DFT results

DFT-r2SCAN gives MgGeAs2 (I-42d) a lattice parameter a of 5.957 angstrom, a c of 11.11 angstrom, a theoretical density of 4.158 g/cc, a mean nearest-neighbour distance of 2.482 angstrom and a mean separation ⟨d⟩ between arsenic and its 4 closest neighbors of 2.525 angstrom.